DFT results

We ran DFT (PBE) on Li2 Nb2 O7 Sr1 [I4/mmm, no. 139] (under biaxial strain of +2% in the (001) plane, other dimensions fixed) and found that its ⟨d_NN⟩ is 2.066 Å, its d_min(Nb–first shell) is 1.880 Å and its maximum distance from Nb to its first-shell neighbors is 2.092 Å.
We ran DFT-LDA on zinc-blende InAs [F-43m] (+3.6% shear strain between [001] and [110]) and found that its ⟨d_NN⟩ is 2.598 Å, its d_min(As–first shell) is 2.598 Å and its maximum distance from As to its first-shell neighbors is 2.624 Å.
We ran PBE+D3(BJ) on As4P3Cl3 [Pc] (+2.25% biaxial strain in the (001) plane, other dimensions held) and found that its ⟨d_NN⟩ is 2.307 Å, its d_min(Cl–first shell) is 2.248 Å and its maximum distance from Cl to its first-shell neighbors is 2.320 Å.
When B8 Mn1 W1 [P2/m, no. 10] (cell parameters taken from CrMnB8) is calculated with DFT (PBEsol), the ⟨d_NN⟩ is 1.770 Å and the avg. NN distance at the W site (12 neighbors) is 2.197 Å.
We ran r2SCAN meta-GGA on Ga3 Pd7 [C2/m, no. 12] (under biaxial strain of -3% in the (001) plane, other dimensions fixed) and found that its ⟨d_NN⟩ is 2.482 Å, its d_min(Ga–first shell) is 2.456 Å and its maximum distance from Ga to its first-shell neighbors is 2.938 Å.
When ordered In0.5Ga1.5O3 [R3, no. 146] (-2.25% strain along [0001], no Poisson relaxation) is calculated with DFT (PBEsol), the ⟨d_NN⟩ is 1.945 Å, the d_min(O–first shell) is 1.919 Å and the maximum distance from O to its first-shell neighbors is 2.259 Å.
When Te-I (+2.25% strain along [1-100], no Poisson relaxation) is calculated with DFT (PBEsol), the ⟨d_NN⟩ is 2.902 Å, the d_min(Te–first shell) is 2.899 Å and the maximum distance from Te to its first-shell neighbors is 2.907 Å.
When ReMoO6 [P4mm] is calculated with DFT (PBEsol) (remark: doubtful), the ⟨d_NN⟩ is 1.841 Å and the avg. NN distance at the Re site (5 neighbors) is 1.863 Å.
We ran DFT (PBE) on Si1 Ti1 [Cmmm, no. 65] (+2% strain along [010], no Poisson relaxation) and found that its ⟨d_NN⟩ is 2.635 Å, its d_min(Si–first shell) is 2.635 Å and its maximum distance from Si to its first-shell neighbors is 2.873 Å.
We ran DFT (PBE) on HfSiN2O [P21] (on the lattice of GeSiN2O) and found that its ⟨d_NN⟩ is 1.729 Å and its avg. NN distance at the Hf site (4 neighbors) is 2.006 Å.
When a two-dimensional (2D) nanosheet of Se1 Sn1 Te1 (cell parameters taken from MoSeTe) is calculated with DFT-LDA, the ⟨d_NN⟩ is 2.937 Å, the distance between the outermost atomic planes is 4.971 Å and the avg. NN distance at the Sn site (6 neighbors) is 3.043 Å.
We ran DFT (PBEsol) on Hf1 N6 Zr5 [C2/m, no. 12] (under +4.5% shear between [010] and [001]) and found that its ⟨d_NN⟩ is 2.234 Å, its d_min(Zr–first shell) is 2.242 Å and its maximum distance from Zr to its first-shell neighbors is 2.337 Å.
When monoclinic HfO2 [P21/c] is calculated with DFT (PBE) (remark: doubtful), the ⟨d_NN⟩ is 2.089 Å.
When ScAs2S4I [P4/mmm] (on the lattice of ScSb2S4I) is calculated with r2SCAN meta-GGA, the ⟨d_NN⟩ is 2.664 Å and the avg. NN distance at the As site (4 neighbors) is 2.545 Å.
We ran rev-vdW-DF2 on hexagonal BN (under biaxial strain of +3% in the (0001) plane, other dimensions fixed) and found that its ⟨d_NN⟩ is 1.493 Å, its d_min(B–first shell) is 1.493 Å and its maximum distance from B to its first-shell neighbors is 1.493 Å.
We ran DFT (PBEsol) on Ru1 Sc1 [Pm-3m, no. 221] (cell parameters taken from TiRu) and found that its ⟨d_NN⟩ is 2.637 Å and its avg. NN distance at the Sc site (8 neighbors) is 2.637 Å.
When B2 Co1 Fe2 Mn1 [Cm, no. 8] (under biaxial strain of +1.6% in the (001) plane, other dimensions fixed) is calculated with DFT (PBE), the ⟨d_NN⟩ is 2.149 Å, the d_min(B–first shell) is 2.109 Å and the maximum distance from B to its first-shell neighbors is 2.179 Å.
When ordered Sc0.6Al0.2Ga0.2N [Imm2, no. 44] (under biaxial strain of +2.25% in the (010) plane, other dimensions fixed) is calculated with DFT (PBE), the ⟨d_NN⟩ is 2.182 Å, the d_min(Ga–first shell) is 2.141 Å and the maximum distance from Ga to its first-shell neighbors is 2.233 Å.
When Cu10 Sc1 Sr1 [P6/mmm, no. 191] (+3% strain along [0001], no Poisson relaxation) is calculated with DFT (PBE), the ⟨d_NN⟩ is 2.613 Å, the d_min(Sr–first shell) is 2.935 Å and the maximum distance from Sr to its first-shell neighbors is 3.335 Å.
We ran r2SCAN meta-GGA on rock salt HfN [Fm-3m, no. 225] (remark: doubtful: two programs disagree under PBEsol) and found that its ⟨d_NN⟩ is 2.256 Å and its avg. NN distance at the Hf site (6 neighbors) is 2.256 Å.
We ran DFT (PBEsol) on a two-dimensional (2D) nanosheet of O4 Ti1 V1 (biaxially strained in plane by -0.8%) and found that its ⟨d_NN⟩ is 1.927 Å, its distance between the outermost atomic planes is 1.966 Å, its d_min(Ti–first shell) is 1.942 Å and its maximum distance from Ti to its first-shell neighbors is 1.963 Å.
When Cu1 O2 Sn1 [P4mm, no. 99] is calculated with PBE+D3(BJ), the ⟨d_NN⟩ is 2.026 Å, the a is 3.832 Å and the avg. NN distance at the Cu site (4 neighbors) is 1.948 Å.
We ran r2SCAN+rVV10 on Al1 As1 B1 N1 [Cm, no. 8] (cell parameters taken from AlBNP) and found that its ⟨d_NN⟩ is 1.746 Å and its mean distance between the As site and its first-shell neighbors is 1.991 Å.
We ran DFT (PBEsol) on a sheet of CuCl and found that its ⟨d_NN⟩ is 2.339 Å, its distance between the outermost atomic planes is 3.329 Å, its a is 3.703 Å and its avg. NN distance at the Cl site (4 neighbors) is 2.349 Å.
When a sheet of ZrSeTe (-1.6% uniaxial strain in its plane, at right angles to a shortest lattice vector) is calculated with DFT (PBEsol), the ⟨d_NN⟩ is 2.727 Å, the distance between the outermost atomic planes is 3.417 Å, the d_min(Te–first shell) is 2.886 Å, the maximum distance from Te to its first-shell neighbors is 2.901 Å and the in-plane strain perpendicular to the loading direction is 0.288 %.
We ran DFT (PBEsol) on CoNiAl2 [P4/mmm] (+3% biaxial strain in the (001) plane, other dimensions held) and found that its ⟨d_NN⟩ is 2.504 Å, its d_min(Ni–first shell) is 2.528 Å and its maximum distance from Ni to its first-shell neighbors is 2.528 Å.
When Br1 F3 [Cmc21, no. 36] (+3% strain along [001], no Poisson relaxation) is calculated with r2SCAN+D3(BJ) (remark: doubtful), the ⟨d_NN⟩ is 1.833 Å and the d_min(Br–first shell) is 1.766 Å.
We ran DFT (PBEsol) on a two-dimensional (2D) nanosheet of Cu1 I2 and found that its ⟨d_NN⟩ is 2.731 Å, its distance between the outermost atomic planes is 3.193 Å, its a is 3.837 Å and its avg. NN distance at the Cu site (6 neighbors) is 2.731 Å.
We ran DFT (PBEsol) on Cd1 Mg2 O4 Sn1 [Cm, no. 8] (cell parameters taken from Mg2SnGeO4) and found that its ⟨d_NN⟩ is 2.071 Å and its avg. NN distance at the Cd site (4 neighbors) is 2.218 Å.
We ran DFT (PBE) on Al1 P2 Sc1 [R-3m, no. 166] (cell parameters taken from ScAlAs2) and found that its ⟨d_NN⟩ is 2.669 Å and its avg. NN distance at the P site (6 neighbors) is 2.702 Å.
When a two-dimensional (2D) nanosheet of Se2 Zr1 (cell parameters taken from PtSe2) is calculated with DFT (PBEsol), the ⟨d_NN⟩ is 2.667 Å, the distance between the outermost atomic planes is 3.193 Å and the avg. NN distance at the Zr site (6 neighbors) is 2.667 Å.
We ran rev-vdW-DF2 on ordered NbW0.5Mo0.5S4 [Pmm2, no. 25] (cell parameters taken from Nb2WMoSe8) and found that its ⟨d_NN⟩ is 2.455 Å and its avg. NN distance at the S site (3 neighbors) is 2.475 Å.